Simulation summary

HSE06 predicts that La substituting for Si near the a-La2O3/a-SiO2 interface (3.0 Å from interface 1 in a-SiO2, coordinated by 4 O) (remark: one site in one model; shallow levels aren't counted; includes a wider rearrangement of the stack) has a stable defect charge from VBM to CBM of amorphous La2O3 of -1 e.